Relaxed structures from a DFT study of Co(CO)4 adsorbed on Al/Co-terminated CoAl(110) precovered with 14.3 Al per nm²

They can include metastable forms and reference structures, such as a clean host or a free molecule. Learned potentials proposed many of the starting structures, and made any amorphous part.

A slab (Al45C4Co33O4), relaxed in rev-vdW-DF2 with the first 32 atoms held:
86
Lattice="9.8332 0 0 -3.2777 9.2708 0 0 0 27.5" pbc="T T F"
Al 0 0 6
Co 2.458 0 6
Al 4.917 0 6
Co 7.375 0 6
Co -0.819 2.318 6
Al 1.639 2.318 6
Co 4.097 2.318 6
Al 6.555 2.318 6
Al -1.639 4.635 6
Co 0.819 4.635 6
Al 3.278 4.635 6
Co 5.736 4.635 6
Co -2.458 6.953 6
Al 0 6.953 6
Co 2.458 6.953 6
Al 4.917 6.953 6
Co 0.819 1.159 8.007
Al 3.278 1.159 8.007
Co 5.736 1.159 8.007
Al 8.194 1.159 8.007
Al 0 3.477 8.007
Co 2.458 3.477 8.007
Al 4.917 3.477 8.007
Co 7.375 3.477 8.007
Co -0.819 5.794 8.007
Al 1.639 5.794 8.007
Co 4.097 5.794 8.007
Al 6.555 5.794 8.007
Al -1.639 8.112 8.007
Co 0.819 8.112 8.007
Al 3.278 8.112 8.007
Co 5.736 8.112 8.007
Al 0.008 0.003 10.035
Co 2.46 0.002 10.025
Co -0.811 2.309 10.019
Al 1.634 2.311 10.029
Co 4.098 2.318 9.998
Al 6.564 2.315 9.998
Al -1.635 4.633 10.001
Co 0.816 4.641 10.013
Al 3.272 4.642 9.998
Co 5.735 4.634 9.978
Al 0.001 6.961 10.035
Co 2.448 6.958 10.02
Al 4.913 6.955 10.001
Co 7.374 6.952 10.001
Al 1.635 9.264 10.03
Co 4.104 9.269 10.014
Al 3.307 1.199 12.032
Co 5.765 1.174 12.005
Al -0.001 3.481 12.045
Co 2.464 3.508 12.003
Al 4.93 3.495 11.987
Co 7.389 3.468 11.997
Co -0.847 5.778 12.038
Co 4.085 5.804 11.997
Al 6.537 5.766 11.991
Al -1.661 8.08 12.03
Al 3.283 8.112 12.046
Co 5.73 8.079 12.038
Co 0.85 1.142 12.125
Al 8.206 1.143 12.066
Al 1.62 5.8 12.067
Co 0.794 8.135 12.126
Al 6.514 2.391 14.004
Al 3.362 4.62 14.003
Al 8.088 4.665 14.032
Al 4.982 6.859 14.032
Al 5.155 0.068 14.054
Al 1.624 2.566 14.052
Al -0.092 6.777 14.095
Al 6.421 9.125 14.094
Al 2.472 0.021 14.475
Al 9.022 2.26 14.854
Al 2.403 6.939 14.855
Al 4.046 2.247 15.157
Al 5.788 4.703 15.438
O 4.151 2.422 17.176
C 4.825 3.366 17.496
O -1.115 4.42 17.841
C 5.242 6.373 17.844
O 4.863 7.46 17.806
C 7.573 4.543 17.871
Co 5.792 4.675 18.028
C 5.643 4.535 19.802
O 5.53 4.422 20.939

A slab (Al45C4Co33O4), relaxed in rev-vdW-DF2 with the first 32 atoms held:
86
Lattice="9.8332 0 0 -3.2777 9.2708 0 0 0 27.5" pbc="T T F"
Al 0 0 6
Co 2.458 0 6
Al 4.917 0 6
Co 7.375 0 6
Co -0.819 2.318 6
Al 1.639 2.318 6
Co 4.097 2.318 6
Al 6.555 2.318 6
Al -1.639 4.635 6
Co 0.819 4.635 6
Al 3.278 4.635 6
Co 5.736 4.635 6
Co -2.458 6.953 6
Al 0 6.953 6
Co 2.458 6.953 6
Al 4.917 6.953 6
Co 0.819 1.159 8.007
Al 3.278 1.159 8.007
Co 5.736 1.159 8.007
Al 8.194 1.159 8.007
Al 0 3.477 8.007
Co 2.458 3.477 8.007
Al 4.917 3.477 8.007
Co 7.375 3.477 8.007
Co -0.819 5.794 8.007
Al 1.639 5.794 8.007
Co 4.097 5.794 8.007
Al 6.555 5.794 8.007
Al -1.639 8.112 8.007
Co 0.819 8.112 8.007
Al 3.278 8.112 8.007
Co 5.736 8.112 8.007
Co -0.818 2.318 9.978
Al 1.643 2.313 10.014
Co 4.097 2.318 10.013
Al 6.552 2.323 10.012
Co 0.818 4.641 10.001
Al 3.277 4.637 10.026
Co 5.733 4.64 10.01
Al 8.185 4.64 10.015
Al 4.918 6.95 10.025
Co -2.459 6.953 10.017
Al -0.002 6.957 10.026
Co 2.458 6.953 10.012
Al -3.269 9.267 10.016
Co -0.817 9.266 10.011
Al 1.639 9.268 10.025
Co 4.099 9.264 9.999
Co 0.844 1.14 12.047
Al 3.28 1.157 12.024
Co 5.752 1.165 12.047
Al 8.211 1.177 11.953
Al -0.018 3.46 11.957
Al 4.916 3.481 12.024
Co 7.352 3.496 12.041
Al 1.627 5.802 12.027
Al 3.286 8.105 12.026
Co 2.443 3.469 12.056
Co -0.822 5.781 12.061
Co 4.106 5.791 12.061
Al 6.567 5.807 12.057
Al -1.653 8.097 12.054
Co 0.809 8.117 12.066
Co 5.735 8.124 12.062
Al 3.101 4.687 14.038
Al 1.817 9.23 14.039
Al 9.605 0.156 14.059
Al 6.821 2.131 14.055
Al 1.359 2.513 14.068
Al -1.42 4.483 14.065
Al -0.037 6.863 14.084
Al 4.941 7.041 14.083
Al 2.414 0.063 14.585
Al 4.09 2.322 14.611
Al 5.775 4.577 14.607
Al 2.448 6.954 15.059
Al 9.004 2.322 15.631
O 1.13 4.529 17.585
C 0.364 3.674 17.727
C 7.305 2.762 17.841
O 6.179 3.018 17.767
O 6.58 8.858 17.8
C 9.528 0.693 17.857
Co -0.809 2.384 18.071
C -0.75 2.448 19.853
O -0.713 2.49 21.001

A slab (Al45C4Co33O4), relaxed in rev-vdW-DF2 with the first 32 atoms held:
86
Lattice="9.8332 0 0 -3.2777 9.2708 0 0 0 27.5" pbc="T T F"
Al 0 0 6
Co 2.458 0 6
Al 4.917 0 6
Co 7.375 0 6
Co -0.819 2.318 6
Al 1.639 2.318 6
Co 4.097 2.318 6
Al 6.555 2.318 6
Al -1.639 4.635 6
Co 0.819 4.635 6
Al 3.278 4.635 6
Co 5.736 4.635 6
Co -2.458 6.953 6
Al 0 6.953 6
Co 2.458 6.953 6
Al 4.917 6.953 6
Co 0.819 1.159 8.007
Al 3.278 1.159 8.007
Co 5.736 1.159 8.007
Al 8.194 1.159 8.007
Al 0 3.477 8.007
Co 2.458 3.477 8.007
Al 4.917 3.477 8.007
Co 7.375 3.477 8.007
Co -0.819 5.794 8.007
Al 1.639 5.794 8.007
Co 4.097 5.794 8.007
Al 6.555 5.794 8.007
Al -1.639 8.112 8.007
Co 0.819 8.112 8.007
Al 3.278 8.112 8.007
Co 5.736 8.112 8.007
Al 0.008 0.003 10.035
Co 2.46 0.002 10.025
Co -0.812 2.309 10.019
Al 1.634 2.311 10.029
Co 4.098 2.318 9.998
Al 6.564 2.315 9.998
Al -1.635 4.633 10.001
Co 0.815 4.641 10.013
Al 3.272 4.642 9.998
Co 5.735 4.634 9.978
Al 0.001 6.962 10.035
Co 2.448 6.958 10.02
Al 4.913 6.955 10.001
Co 7.374 6.952 10.001
Al 1.634 9.264 10.03
Co 4.104 9.269 10.014
Al 3.306 1.199 12.032
Co 5.764 1.174 12.005
Al -0.001 3.481 12.044
Co 2.464 3.508 12.003
Al 4.93 3.495 11.987
Co 7.388 3.468 11.997
Co -0.847 5.778 12.038
Co 4.085 5.804 11.997
Al 6.537 5.766 11.991
Al -1.661 8.08 12.03
Al 3.283 8.112 12.046
Co 5.73 8.079 12.038
Co 0.85 1.142 12.124
Al 8.206 1.143 12.066
Al 1.62 5.8 12.066
Co 0.794 8.135 12.126
Al 6.514 2.39 14.004
Al 3.362 4.62 14.002
Al 8.09 4.664 14.033
Al 4.982 6.858 14.032
Al 5.154 0.068 14.055
Al 1.623 2.565 14.051
Al -0.091 6.777 14.096
Al 6.421 9.126 14.093
Al 2.472 0.021 14.476
Al 9.022 2.26 14.856
Al 2.405 6.94 14.855
Al 4.044 2.248 15.156
Al 5.79 4.702 15.437
O 4.137 2.434 17.175
C 4.812 3.377 17.494
C 5.326 6.391 17.825
O 5.002 7.496 17.78
O -1.123 4.284 17.872
C 7.572 4.462 17.893
Co 5.797 4.672 18.028
C 5.605 4.562 19.8
O 5.462 4.47 20.936

A slab (Al45C4Co33O4), relaxed in rev-vdW-DF2 with the first 32 atoms held:
86
Lattice="9.8332 0 0 -3.2777 9.2708 0 0 0 27.5" pbc="T T F"
Al 0 0 6
Co 2.458 0 6
Al 4.917 0 6
Co 7.375 0 6
Co -0.819 2.318 6
Al 1.639 2.318 6
Co 4.097 2.318 6
Al 6.555 2.318 6
Al -1.639 4.635 6
Co 0.819 4.635 6
Al 3.278 4.635 6
Co 5.736 4.635 6
Co -2.458 6.953 6
Al 0 6.953 6
Co 2.458 6.953 6
Al 4.917 6.953 6
Co 0.819 1.159 8.007
Al 3.278 1.159 8.007
Co 5.736 1.159 8.007
Al 8.194 1.159 8.007
Al 0 3.477 8.007
Co 2.458 3.477 8.007
Al 4.917 3.477 8.007
Co 7.375 3.477 8.007
Co -0.819 5.794 8.007
Al 1.639 5.794 8.007
Co 4.097 5.794 8.007
Al 6.555 5.794 8.007
Al -1.639 8.112 8.007
Co 0.819 8.112 8.007
Al 3.278 8.112 8.007
Co 5.736 8.112 8.007
Al 1.643 2.313 10.013
Co 4.097 2.317 10.014
Al 6.551 2.322 10.014
Co 9.012 2.318 9.978
Co 0.818 4.641 10
Al 3.277 4.637 10.026
Co 5.733 4.64 10.011
Al 8.185 4.64 10.016
Al 4.918 6.949 10.026
Co -2.458 6.953 10.018
Al -0.002 6.956 10.024
Co 2.459 6.953 10.011
Al -3.269 9.266 10.014
Co -0.817 9.266 10.009
Al 1.64 9.269 10.024
Co 4.099 9.265 10
Co 0.84 1.141 12.038
Al 3.276 1.151 12.026
Al 8.212 1.175 11.956
Al -0.016 3.458 11.954
Al 4.915 3.479 12.024
Co 7.35 3.495 12.046
Al 1.63 5.8 12.026
Al 3.289 8.104 12.027
Co 5.75 1.165 12.053
Co 2.444 3.467 12.055
Co -0.819 5.782 12.063
Co 4.107 5.79 12.068
Al 6.569 5.809 12.055
Al -1.649 8.101 12.057
Co 0.813 8.113 12.056
Co 5.738 8.124 12.061
Al 3.099 4.68 14.043
Al 1.808 9.219 14.034
Al 9.618 0.146 14.061
Al 6.83 2.123 14.062
Al 1.37 2.502 14.06
Al -1.411 4.477 14.06
Al -0.028 6.871 14.079
Al 4.951 7.043 14.085
Al 2.418 0.057 14.63
Al 4.098 2.315 14.606
Al 5.781 4.571 14.591
Al 2.462 6.954 15.06
Al -0.813 2.306 15.626
O 1.695 0.747 17.721
O 6.515 0.857 17.665
O -0.55 5.176 17.727
C 0.71 1.348 17.819
C 7.516 1.428 17.773
C -0.656 4.028 17.812
Co -0.783 2.273 18.069
C 8.995 2.27 19.852
O 8.958 2.264 21.001

A slab (Al45C4Co33O4), relaxed in rev-vdW-DF2 with the first 32 atoms held:
86
Lattice="9.8332 0 0 -3.2777 9.2708 0 0 0 27.5" pbc="T T F"
Al 0 0 6
Co 2.458 0 6
Al 4.917 0 6
Co 7.375 0 6
Co -0.819 2.318 6
Al 1.639 2.318 6
Co 4.097 2.318 6
Al 6.555 2.318 6
Al -1.639 4.635 6
Co 0.819 4.635 6
Al 3.278 4.635 6
Co 5.736 4.635 6
Co -2.458 6.953 6
Al 0 6.953 6
Co 2.458 6.953 6
Al 4.917 6.953 6
Co 0.819 1.159 8.007
Al 3.278 1.159 8.007
Co 5.736 1.159 8.007
Al 8.194 1.159 8.007
Al 0 3.477 8.007
Co 2.458 3.477 8.007
Al 4.917 3.477 8.007
Co 7.375 3.477 8.007
Co -0.819 5.794 8.007
Al 1.639 5.794 8.007
Co 4.097 5.794 8.007
Al 6.555 5.794 8.007
Al -1.639 8.112 8.007
Co 0.819 8.112 8.007
Al 3.278 8.112 8.007
Co 5.736 8.112 8.007
Al -0.001 0.003 10.007
Co 2.458 -0.001 9.991
Al 1.631 2.317 10.001
Co 4.096 2.317 9.995
Al 6.56 2.325 10.023
Co 9.007 2.326 10.016
Co 0.813 4.637 10.011
Al 3.283 4.641 10.023
Co 5.735 4.634 10.02
Al 8.188 4.634 10.03
Co 2.468 6.949 10.016
Al 4.918 6.946 10.03
Co -2.456 6.957 10.008
Al 0.003 6.953 10.007
Al 1.641 9.262 10.001
Co 4.101 9.266 10.011
Al 3.271 1.149 12.001
Co 5.735 1.129 11.995
Co 0.809 1.165 12.011
Al 8.193 1.159 12.038
Al 4.89 3.439 12.031
Co 2.431 3.466 11.995
Co -0.814 5.82 12.04
Al 1.64 5.792 12.039
Al 6.573 5.819 12.032
Al -1.623 8.133 12.026
Co 0.829 8.104 12.011
Co 5.759 8.125 12.04
Al -0.011 3.49 12.061
Co 7.348 3.492 12.103
Co 4.121 5.774 12.103
Al 3.294 8.106 12.061
Al 4.881 0.042 14.009
Al 6.545 2.111 14.033
Al 1.691 2.298 14.009
Al 3.088 4.556 14.034
Al -0.004 6.96 14.043
Al -3.27 9.269 14.043
Al -1.525 4.758 14.084
Al 4.995 7.1 14.084
Al 5.722 4.614 14.527
Al -0.83 2.376 14.868
Al 2.518 6.962 14.867
Al -0.871 9.197 15.145
Al 4.155 2.397 15.414
O 2.559 0.149 17.219
C 3.226 1.094 17.522
O 7.115 2.232 17.803
C 5.967 2.33 17.825
C 3.546 4.095 17.827
O 3.103 5.159 17.804
Co 4.188 2.433 18.005
C 4.097 2.309 19.784
O 4.024 2.206 20.926
